HSE06 predicts that a near-interface As vacancy at Al₂O₃ on As-terminated In₀.₅Ga₀.₅As(001) (interface 1 (Al₂O₃ on the upper As-terminated (001) face of In₀.₅Ga₀.₅As), 9.7 Å into In₀.₅Ga₀.₅As, bonded to 2 Ga + 2 In) (remark: one site in one model; a metastable level; this method missed its lab check) has an ε_vert(+3→+2) − E_VBM(In₀.₅Ga₀.₅As) of 0.54 eV, an E_rel (q: +3 → +2, after the vertical transition) of 0.52 eV, an ε_vert(+2→+3) − E_VBM(In₀.₅Ga₀.₅As) of -0.63 eV, an E_rel (q: +2 → +3, after the vertical transition) of 0.65 eV and an offset ΔQ of the potential energy minima in the configuration coordinate diagram, +3/+2 of 10.3 amu^½ Å. optB88-vdW//rev-vdW-DF2 predicts that the reaction CH3OH* → CH3O* + H* on Mo(110) precovered with 2.3 acac per nm² (1.75 nm² cell, acac: acetylacetonate) (remark: the same calculation in rev-vdW-DF2 missed its lab check on clean surfaces' barriers; the layer has a lower arrangement that the search missed; the barrier may be too high, as the path starts above the reactants' lowest state) has an activation energy from the adsorbed reactant of 0.62 eV and a reverse reaction barrier with respect to separately adsorbed products of 1.79 eV. RPBE//rev-vdW-DF2 gives RhCl(CO)* → Rh(CO)* + Cl* on Rh(100) an activation energy from the adsorbed reactant of 0.31 eV. PBEsol ΔSCF on r²SCAN+rVV10 geometries gives a surface Hf atom (bonded to 7 O; 1.4 Å below the adsorbate-free surface's top heavy atom) beside reacted XeF2 (split into Xe (with no bond to the surface) and 2 × F (on Hf)) on OH-terminated m-HfO₂(001) (7.6 bridging OH nm⁻²) (coverage 0.95 × 10¹⁴ cm⁻²) (remark: its lab check passed, but had no case like this; other products may be lower; less sure for a transition metal in a compound) a Hf 4f7/2 core-level shift with respect to the substrate line of -0.23 eV. rev-vdW-DF2 on r²SCAN+rVV10 geometries gives one triplet O2 molecule in amorphous Al2O3 (at one cell's lowest site, centred 2.23 Å from the nearest atom of the undisturbed glass, closest contact O to O 2.41 Å) (remark: not checked against measurements; a learned potential made the glass; the search can miss sites where the gas takes an electron or reacts) a solution energy (relative to the free gas, negative if bound) of 0.64 eV. r²SCAN+rVV10 gives a free-standing (101) slab of nonpolar orthorhombic (Pbcn) Hf₀.₅Zr₀.₅O₂ with 8 cation layers (Miller indices referred to a 4.9 × 5.7 × 5.2 Å cell, alternating Hf and Zr planes, clean surface) (remark: not checked against measurements; it may have no barrier to the lower form; only metastable; the k-mesh can miss a band edge) a depth of the valence band maximum below the lower of the two surface vacuum levels of 6.84 eV, a χ (face with higher E_vac) of 2.53 eV, an EA (lower-vacuum-level face) of 2.46 eV and a theoretical band gap E_g (counting any surface states) of 4.37 eV. r²SCAN-D4/SMD//B3LYP-D4 gives the H₂O₂-induced oxidation in water of the In–P linkage in an In(OH)₂(H₂O)–PH₂ cluster representing InP (with 3 extra water molecules treated explicitly, 1 mol L⁻¹ etchant, oxidation via a multistep mechanism) (remark: this method missed its lab check; includes the metal's uptake of water; the metal may hold too few waters) a ΔG_TS2 relative to the free reactants (In-O bond forming, T = 25 °C) of -323.4 kJ mol⁻¹, a Gibbs energy of the second intermediate relative to the separated reactants (with the bond whole and a new group other than water on the metal after the oxidant has split, 25 °C) of -337.8 kJ/mol and a Gibbs free energy of the third transition state (In–O bond formation with 2 H transfers) relative to the separated reactants at 25 °C of -309.7 kJ mol⁻¹. r²SCAN on r²SCAN+rVV10 geometries predicts that an N atom (bonded to 2 C, and to Zr of the surface) of intact adsorbed imidazole on hydroxylated monoclinic ZrO2(-111), with 4.5 bridging OH per nm² (coverage 0.75 per nm²) has a Bader charge on N in the ground state of -1.35 e, a Bader charge of N with the core hole (hole charge included) of -1.19 e and a ΔN_Bader of the adsorbate (core-hole state minus ground state, overestimates charge transfer) of 0.14. r2SCAN gives N on O's site with added H near the interface of amorphous Al2O3 on amorphous InGaZnO4 (0.6 Å into the amorphous InGaZnO4 from interface 2) (remark: one site in one model; includes a wider rearrangement of the stack; an unsure charge correction; its depth differs with its charge; not checked against measurements) a binding energy (positive if bound) relative to interstitial H 4.7 Å into the amorphous InGaZnO₄, Fermi level at mid-gap of amorphous InGaZnO₄ of -0.22 eV. PBEsol ΔSCF on r²SCAN+rVV10 geometries predicts that a surface Al atom (bonded to F and 3 N; 1.7 Å below the adsorbate-free surface's top heavy atom; one of 3 alike) beside intact adsorbed aniline on (0001) surface of AlN with three fluorine atoms for every four outermost aluminum atoms (coverage 1.00 × 10¹⁴ cm⁻²) (remark: its lab check passed, but had no case like this; the slab has an unscreened polarization field; the slab's own field lowers the top's lines by roughly 0.55 eV against the substrate's; its calibration, in a metal, may not carry over; a bond of the surface opens) has an Al 2p3/2 core-level binding energy (CLBE, from the surface's pre-adsorption vacuum level, aligned to one measured peak) of 79.54 eV. HSE06 at r²SCAN's lattice gives substitutional O paired with substitutional Sn in C (carbon) [No. 227] (charge -2, C1 but nearly Cs symmetry, local vibrational mode: the only one found about its light atoms, mainly a stretch of C-O) a harmonic vibrational frequency of 1717 cm^-1. r2SCAN predicts that substitutional N paired with F at an interstitial site in diamond-cubic germanium (at the measured lattice, charge 0, C1 but nearly Cs symmetry, atom: the defect's F, with 1 Ge as neighbours) (remark: the structure may be metastable in r2SCAN) has an Einstein frequency along the stiffest axis (all other atoms fixed) of 563 cm^-1, an Einstein-oscillator wavenumber ν̃_E for one atom vibrating along its second-stiffest axis in an otherwise rigid lattice of 113 cm^-1 and a lowest principal Einstein frequency of the atom with the rest of the lattice held fixed of 86 cm^-1. TASK predicts that V_O near the a-ZrO₂/a-SiO₂ interface (2-coordinated site (all Si) in amorphous SiO₂, 2.7 Å away from interface 2) (remark: one site in one model; a metastable level in HSE06; not converged with the cell's size; the same calculation in HSE06 missed its lab check) has a thermodynamic transition level ε(+2/+1) relative to the valence band maximum of amorphous ZrO₂ of 2.77 eV and a thermodynamic transition level ε(+1/0) relative to the valence band maximum of amorphous ZrO₂ of 1.53 eV. RPBE//r²SCAN+rVV10 gives the reaction Ga(THF)* + 3 F* → Ga vacancy + GaF3(THF)(g) at a top Ga atom (originally bonded to 5 F) on (011̄2) GaF₃ at the fivefold site (2.01 nm² surface cell) (remark: not checked against measurements) a desorption energy of the volatile etch product of 1.95 eV. harmonic transition-state theory on RPBE//rev-vdW-DF2 gives the dissociation of adsorbed CH₃Cl into adsorbed CH₃ and Cl on Mo/Si-terminated tetragonal MoSi₂(110) a log10 of the rate constant of the forward reaction in s⁻¹ at 200 °C of 7.7, a log10 of the rate constant of the forward reaction in s⁻¹ at 300 °C of 8.9, a log10 of the rate constant of the forward reaction in s⁻¹ at 400 °C of 9.7, a log10 of the reverse rate constant in s⁻¹ at 300 °C, per site at unit coverages of 0.6 and a log10 of the probability of reaction per surface impingement from the gas at 300 °C of -5.8. rev-vdW-DF2 gives an ordered monolayer of the sulfonic acid C6H6O3S (R-SO3H → RSO3* + ½ H2, R = phenyl) on clean Al(111) (packing density 3.63 molecules/nm², 1 per supercell) (remark: not checked against measurements) a work function Φ of the uncoated substrate of 4.25 eV. B3LYP-D4/C-PCM gives the earliest intermediate in the solution-phase (aqueous) Si-Si bond cleavage of SiF₃-SiH₂SiH₃ (silicon cluster model) by HF₂⁻ (3 further explicit waters, etchant at 1 mol/L, associative path; at this point: adduct) a length of the Si–Si bond to the leaving group of 2.344 angstrom. r2SCAN predicts that W diffusion by exchange with a vacancy in NbSi₂ (niobium disilicide) [No. 180] (substitutional on the Nb site, paired with V_Nb) has a Bader charge on W at the saddle point of 0.07 e, a magnetic moment of W at the transition state of 0 μ_B, a V_rel (saddle point) of 0.7 Å^3 and a minimum W-Si distance at the transition state of 2.36 angstrom. B3LYP-D4/C-PCM predicts that the aqueous cleavage of the Si-C bond of SiF3-CH=CH2 (a cluster model of a low-k film, as made or after a plasma) by HF (explicit solvation by 3 further H2O, 1 mol dm⁻³ etchant, by an associative mechanism) (remark: this method missed its lab check) has a Gibbs free energy increase at 25 °C between the two points that define the ωB97M-V barrier of 111.3 kJ mol⁻¹. ωB97M-V//r²SCAN+rVV10 gives the reaction Sc(NMe2)* + 2 F* → Sc vacancy + ScF2(NMe2)(g) at a top Sc atom (originally bonded to 6 F) on ScF3(100) at its sixfold site (1.62 nm² cell) (remark: not checked against measurements; includes a rearrangement of the surface; the vacancy's form may be peculiar to r2SCAN+rVV10) a desorption energy of the volatile etch product of 4.79 eV. r2SCAN gives substitutional Sb in Nb (niobium metal) [No. 229] (remark: not checked against measurements) a solution energy of Sb relative to bulk Sb of -1.20 eV. ωB97M-V/SMD//B3LYP-D4 predicts that the water-induced splitting of the Si–N linkage of Si(NHSiH₃)(NH₂)₂-NHSiH₃ (a molecular model of silicon nitride) in aqueous media (associative mechanism, in pure water, 3 extra water molecules treated explicitly) (remark: this method missed its lab check) has an electronic energy of INT4 (adduct) relative to the separated reactants of -40.7 kJ mol⁻¹ and a fifth-intermediate (adduct) electronic energy referenced to the reactants at infinite separation of -37.6 kJ mol⁻¹. rev-vdW-DF2 predicts that the reaction RuCp2(g) + 5/2 AlH(CH3)2(g) → RuAl(s) + 3/2 Al(CH3)3(g) + 7/2 CH3CCH(g) (remark: this method missed its lab check, putting depositions too far uphill) has an electronic contribution to the reaction energy of 2.26 eV, a thermodynamic driving force as ΔG of reaction at 200 °C, each gas at 1 bar of 0.86 eV, a thermodynamic driving force as ΔG of reaction at 300 °C, each gas at 1 bar of 0.56 eV and a thermodynamic driving force as ΔG of reaction at 400 °C, each gas at 1 bar of 0.25 eV. a mean-field microkinetic model on optB88-vdW//rev-vdW-DF2 (worse than guessing on published processes) predicts that thermal ALD of Cu on Cu(111) from Cu(hfac)(cod), then CH3CH2I, then H2 (doses: 10 Pa for 2 s then 100 Pa for 10 s then 100 Pa for 10 s, with 5 s purges, cod: 1,5-cyclooctadiene, hfac: hexafluoroacetylacetonate) (remark: this model missed its lab check; the precursor already loosens a ligand as it lands; the model has no sink for the precursor's carbon, so any that stays limits growth; self-limited growth, with solid C favoured; growth that counts as self-limited may still rise with the dose) has a net Cu GPC at 300 °C of 2.2 atoms/nm².